Computed values

At the GLLB-SC level, B2GaP3 [#36] ((100) plane strained biaxially by +1.2%) shows a calculated energy band gap of 0.47 eV.